First-principles data

| Crystal | Symmetry | Theory | Remark | Formation enthalpy [eV per atom] |
|---|---|---|---|---|
| CoPS | #31 | RPA@r2SCAN | - | -0.6 |
| BiSbSe2Te | #8 | r2SCAN+D3(BJ) | - | -0.3 |
| Zn4STe3 | C2/m | DFT-PBEsol | - | -0.2 |
| Ni2PdSn4 | #166 | BLYP | doubtful: it includes the strain energy of another functional's geometry | 0.0 |